With RPBE//rev-vdW-DF2, we obtain for the reaction AlH(hfac)* → Al(hfac)* + H* on Ru(0001) (hfac: hexafluoroacetylacetonate) a forward activation barrier from the adsorbed reactant of 0.07 eV.
Calculations on a capacitor at V = 0 (film: wurtzite Al0.67Sc0.33N (0001), both electrodes: IrAl (001) with Al termination) (abrupt-interface single-domain slab with 8 cation planes, minority cations forming ordered zigzag chains, film lattice imposed in plane on CsCl-type IrAl) with LDA on r²SCAN+rVV10 geometries (remark: not checked against measurements; the electrode is strained by up to 5.7%; a band edge may be pinned at the Fermi level) yield an internal electric field along the film normal (positive along the polarization) of 6.3 MV/cm.
With LAK with a full core hole on r²SCAN geometries, we obtain for an O atom (neighbours Ga at 1.87 Å (which has 4 O), In at 2.06 Å (4 O), Zn at 2.14 Å (4 O); 2.46 Å from the defect) at an O vacancy (charge +2; the missing O was bonded to 2 Ga and 1 Zn; nearest metals Zn at 1.7 Å, Ga at 2.6 Å, Ga at 2.8 Å, Ga at 3.6 Å and Ga at 3.7 Å) in amorphous InGaZnO4 of low density (5.24 g/cm³) (1 eV broadening, energy scale calibrated to ZnO's measured peak) (remark: such values missed their lab check; a learned potential made the glass; includes a lasting rearrangement of the glass) an O K-edge XANES onset energy at σ = 0.25 Mb of 530.53 eV, an O K-edge XAS centroid (528–548 eV) of 538.09 eV, an energy of the 1st of 3 peaks in the oxygen K-edge X-ray absorption spectrum of 530.9 eV, an O K-edge NEXAFS peak energy (2nd peak out of 3) of 533.3 eV and an energy position of peak 3 of 3 in the O K-edge absorption spectrum of 542.9 eV.
With rev-vdW-DF2, we obtain for an ordered monolayer of the amine C8H19N (R-NH2 → RNH2*, R = octyl) on bare W(110) (4.04 molecules per nm², 2 per cell) (remark: this kind of calculation missed its lab check) a film thickness from the topmost atom of the uncoated substrate to the topmost atom of the monolayer, ignoring hydrogen of 9.2 Å.
Calculations on the gas-phase dissociation Co(MeCp)H → CoH + MeCp with PBE0-D3(BJ)//ωB97X-D3(BJ) (remark: not checked against measurements) yield a bond cleavage energy at 0 K of 3.17 eV.
With ωB97M-V/C-PCM//B3LYP-D4, we obtain for the aqueous cleavage of the Al-O bond of Al(OH)2(H2O)-OSi(OH)3 (a cluster model of a silicate of Al) by HF2⁻ with NH4⁺ (microsolvated by 3 additional H2O, c(preassociated etchant) = 1 mol/L, entering ligand first adds to the metal center) (remark: this method missed its lab check; includes the metal's uptake of water; the metal may hold too few waters; forms with a further bridge, which can be much lower, were left out) a free energy of the pre-reaction complex with respect to the isolated reactants at 25 °C of -19.6 kJ/mol, a first transition-state free energy with respect to infinitely separated reactants (aluminum–fluorine bond formation and hydrogen transfer, 25 °C) of 7.2 kJ/mol, a ΔG(INT1) at 25 °C relative to separated reactants (scissile bond intact, incoming non-water ligand coordinated to the metal) of -50.0 kJ/mol, a ΔG of TS2 vs. separated reactants (Al–F formation, 25 °C) of -28.7 kJ/mol, a relative free energy of the bond-intact second intermediate bearing a new non-aqua ligand on the metal (25 °C, sum of isolated reactants set to zero) of -97.8 kJ/mol and a free energy of the third activated complex (H transfer) relative to the sum of the individual reactant free energies at 25 °C of -33.2 kJ/mol.
Calculations on L12 TaRh3 [Pm-3m] (r2SCAN structure) with r²SCAN + Boltzmann transport with a constant mean free path (remark: not checked against measurements) yield a three-axis-averaged transverse orbital Δρ/ρ(0) at Bℓ = 100 T nm (ℓ the mean free path) of 0.32 %, a three-axis-averaged transverse orbital Δρ/ρ(0) at Bℓ = 1000 T nm (ℓ the mean free path) of 21 %, an orbital contribution to the longitudinal magnetoresistance at Bλ = 100 T nm, averaged over x, y and z of 0.059 % and an orbital contribution to the longitudinal magnetoresistance at Bλ = 1000 T nm, averaged over x, y and z of 1.2 %.
Calculations on SnNi3 [P63/mmc] with PBEsol + Boltzmann transport (remark: the same calculation in r2SCAN missed its lab check) yield a λa at 295 K, electron mean free path from (ρλ)_a/ρph,a of 12.1 nm, a c-axis electron mean free path at 295 K, ρλ/ρph of 11.6 nm, a current-weighted electron mean free path along the a axis at 295 K of 13.4 nm and an electron mean free path along [001], weighted by contribution to the current, at 295 K of 12.9 nm.
With ωB97M-V/C-PCM//B3LYP-D4, we obtain for the solution-phase reaction H2O + Si(OH)(GeH3)3 → Si(OH)2(GeH3)2 + GeH4 (solvent: water) (1 M in pure H2O, no dissociation, no explicit solvent waters) (remark: checked against only a few measurements) a ΔG_rxn at 25 °C of -90.4 kJ/mol.
Calculations on free-standing h-BN monolayer with one B vacancy, the 3 atoms bordering it swapped for O, plus one Nb adatom with r²SCAN+rVV10 (remark: not checked against measurements; a trap on the path costs more to leave; assumes that the spin changes freely) yield a cross-layer diffusion barrier starting at the landing site of 1.53 eV.
With B2GP-PLYP-D3(BJ)//ωB97X-D3(BJ), we obtain for F atom loss from gaseous HfF4(AsH3) to form HfF3(AsH3) (remark: not checked against measurements) a bond cleavage energy at 0 K of 7.00 eV.
With B3LYP-D4/C-PCM, we obtain for the second transition state in the aqueous cleavage of the Si-H bond of Si(SiH3)3-H (a cluster model of silicon) by water (helped by F⁻) (3 further explicit waters, etchant at 1 mol/L, associative path; at this point: Si-H breaks and H transfer) a Si–H_LG distance (LG: leaving group) of 1.648 Å and a magnitude of the imaginary vibrational frequency of 125 1/cm.
Calculations on the gas-phase reaction VO(OEt)3 → VO(OEt)2 + OEt with a collision-limit estimate on CCSD(T)//PBE0-D3(BJ) (remark: not checked against measurements) yield a log10 of an upper bound on the high-pressure rate constant in s⁻¹ at 200 °C of -21.2, a log10 of an upper bound on the high-pressure rate constant in s⁻¹ at 300 °C of -14.0 and a log10 of an upper bound on the high-pressure rate constant in s⁻¹ at 400 °C of -8.9.
Calculations on C on O's site in a stack of amorphous SiO2 between Mo(110) electrodes with 1.8 more O per nm² (in amorphous SiO2, 9.0 Å from the outermost electrode layer at interface 1, site with 2 Si nearest neighbours, areal density 8.9×10¹³ cm⁻²) with r2SCAN (remark: one site in one model; includes a wider rearrangement of the stack; not checked against measurements) yield a ΔEf at the electrode Fermi energy (reference states: graphite, O2 molecule) of 7.98 eV.
With RPBE, we obtain for a single Nb adatom on a (1×1) Nb monolayer on Ta(110) (remark: the same calculation in r2SCAN+rVV10 missed its lab check on metal adatoms; functionals disagree on its spin; the added element's arrangement is assumed) an energy of adsorption from the free atom (negative for stable adsorption) of -5.020 eV.
Calculations on the aqueous half-reaction [IrCl6]²⁻ + e⁻ ⇌ [IrCl6]³⁻ with r²SCAN-D4/SMD//B3LYP-D4 with no outer waters and a literature proton hydration energy (remark: the same calculation in ωB97M-V/SMD missed its lab check; the method's mean absolute error on like measurements is 0.26 V) yield a standard redox potential (vs. SHE) of 0.08 V.
With RPBE//rev-vdW-DF2, we obtain for the reaction Al(C2H5)3Cl* + RuCl(CO)3* → Al(C2H5)2Cl* + Ru(C2H5)Cl(CO)3* on Al-terminated RuAl(100) (remark: this method puts whole depositions too far uphill; a pose with a barely broken bond is lower) a reaction energy relative to isolated adsorbed species, without coadsorbate interactions of 0.33 eV.
Calculations on a Ga atom (bonded to 4 O; 3.81 Å from the defect) at an O vacancy holding two H (charge +2; as one H on metal and a hydroxyl; the missing O was bonded to 3 Ga; nearest metals Ga at 1.8 Å, Ga at 1.9 Å, Ga at 2.4 Å, Ga at 3.1 Å and Ga at 3.5 Å) in amorphous Ga2O3 with HSE06 on r²SCAN geometries (remark: such values missed their lab check; a learned potential made the glass) yield a ⁷¹Ga quadrupolar coupling constant C_Q of 13.6 MHz.
Calculations on gaseous SO2F (name: fluorodioxosulfur) with ωB97M-V//ωB97X-D3(BJ) yield an O 2p component of the MO emptied upon vertical ionization of 49 %, a S 3s component of the MO emptied upon vertical ionization of 18 %, a S 3p component of the MO emptied upon vertical ionization of 18 %, a F 2p component of the MO emptied upon vertical ionization of 9 %, a portion of the vertically ionised orbital falling outside the shells occupied in the free atoms of 7 % and a hole-orbital RMS radius (vertical ionisation) of 1.5 Å.
Calculations on HfO2 in the polar orthorhombic Pca2_1 structure with La replacing 6.25% and Al replacing 6.25% of the cations, charge-balanced by vacancies on 3.12% of the O sites (zero external stress, random alloy modelled by one Hf28La2Al2O62 SQS) with LDA (remark: not checked against measurements; the polar phase is strongly distorted) yield an average ion-clamped dielectric constant ε∞ of 5.00.
Calculations on a nearest-neighbor Ge_Ga–v_Ga pair in wurtzite gallium nitride (charge +1, spin 3/2, about C1 symmetry, nucleus: Ga with 4 N at 1.93 to 1.94 Å, 1.94 Å from the atom with the most spin) with HSE06 (remark: the ground state is unsure; the isotropic part lacks core polarization) yield a smallest-magnitude principal value of the ⁶⁹Ga hyperfine tensor of -30.7 MHz, a ⁶⁹Ga A-tensor eigenvalue of intermediate magnitude of -33.4 MHz and a largest-magnitude principal value of the ⁶⁹Ga hyperfine tensor of -34.3 MHz.
Calculations on the reaction Si-O + HCl → Si-Cl + H-O of one molecule with one Si-O bond in fluorosilicate glass (SiOF) with 7% F (modelled as Si36F8O68) (at one 1.62 Å bond picked for a low product, with the attacked Si bonded to 1 F and 3 O, and the leaving O to 2 Si at an angle of 135° to the bond, at the transition state) with r²SCAN+rVV10 (remark: the glass is a bond-switching model) yield a net charge on the attacked Si by Bader partitioning of 3.23 e, a Bader charge of the leaving oxygen of -1.56 e, an atoms-in-molecules (AIM) net charge of the molecule's chlorine of -0.64 e and a net Bader charge on the transferring H of 0.61 e.
With r2SCAN, we obtain for the neutral v_Ta defect in ditantalum nitride (Ta2N) [P-31m] (remark: not checked against measurements) an E_f (bulk Ta reference) of 2.55 eV.
Calculations on the (111) intrinsic stacking fault in zinc selenide (ZnSe) [F-43m] (at a hole carrier density nh of 2×10^20 cm^-3) with LDA on r²SCAN geometries (remark: not checked against measurements) yield a planar fault energy of 23.0 mJ/m².
With r2SCAN, we obtain for a Zn atom (bonded to 3 O; 2.88 Å from the defect) at an O vacancy (charge 0; the missing O was bonded to 1 In, 1 Ga and 1 Zn; nearest metals Zn at 1.7 Å, In at 1.8 Å, Ga at 2.4 Å, Zn at 2.9 Å and In at 3.2 Å) in amorphous mixed oxide of indium, gallium and zinc in the atomic proportions 2:1:2 (remark: such values missed their lab check; a learned potential made the glass) a C_Q(⁶⁷Zn) of 49.4 MHz and a η (EFG) of 0.12.
Calculations on the Co_Si defect in nickel monosilicide (NiSi) [Pnma] (chemical potentials bounded by the elemental phases or spontaneous vacancy formation, competing compounds not considered) with optB86b-vdW on r²SCAN geometries (remark: not checked against measurements) yield a dissolution energy of Co from bulk Co (Ni-rich) of 0.83 eV and a dissolution energy of Co from bulk Co (Si-rich) of 1.81 eV.
With transition-state theory on ωB97M-V//r²SCAN+rVV10, we obtain for the reaction OH* + BuSH → SBu* + H2O (BuSH = butanethiol) on amorphous TiO2 with 4.1 OH/nm² (A = 1.46 nm², P = 10 Pa) (remark: not checked against measurements; one patch of a glass that a learned potential made) an Arrhenius activation energy for desorption of the gaseous product at 250 °C of 0.62 eV and a log10 k_des (k_des in s⁻¹) for the gaseous product at 250 °C of 10.8.
With rev-vdW-DF2, we obtain for an adlayer of IrCp on Al/Ir-terminated IrAl(110) (1.79 nm² cell) a Φ at 2.2 adsorbates per nm² of 3.63 eV, an average net Bader charge on each adsorbate at 2.2 nm^-2 of -0.23 e, a Φ at 2.8 adsorbates per nm² of 3.66 eV, an average net Bader charge on each adsorbate at 2.8 nm^-2 of -0.51 e, a Φ at 3.4 adsorbates per nm² of 3.62 eV and an average net Bader charge on each adsorbate at 3.4 nm^-2 of -0.58 e.
Calculations on Al:ZrO2 in the antipolar Pbca phase, 6.25 cation% Al, with compensating V_O on 1.56% of O sites (lattice-matched to the polar phase's (001) plane under +3% biaxial strain, own minimum-energy orientation, cation disorder from a single Zr30Al2O63 SQS) with HSE06 on r²SCAN+rVV10 geometries (remark: not checked against measurements) yield a theoretical electronic band gap (counting any defect levels) of 5.1 eV.
Calculations on the gas-phase dissociative ionization e⁻ + AsH2Et → AsH2 + C2H5⁺ + 2 e⁻ with r²SCAN-D4//ωB97X-D3(BJ) (remark: not checked against measurements) yield a reaction threshold energy from thermochemistry at 0 K of 10.62 eV.
Calculations on the surface reaction SiHI(a) → SiH(a) + I(a) on the Si termination of TiSi(210) (unit cell axes b < c < a) with harmonic transition-state theory on rev-vdW-DF2 (remark: this method missed its lab check on barriers; the saddle has no imaginary mode on a rigid slab) yield a log10 k_fwd (s⁻¹) at 200 °C of 10.1, a log10 k_fwd (s⁻¹) at 300 °C of 10.5, a log10 k_fwd (s⁻¹) at 400 °C of 10.8 and a common logarithm of the rate constant of the back reaction in s⁻¹ per site, at 300 °C and unit coverages of 11.3.
With r²SCAN-D4//PBE0-D3(BJ), we obtain for the gas-phase reaction Pd(allyl)(hfac) → Pd(allyl) + hfac (hfac: hexafluoroacetylacetonato) (remark: not checked against measurements) a bond strength as the dissociation enthalpy at T = 298 K of 435.3 kJ/mol.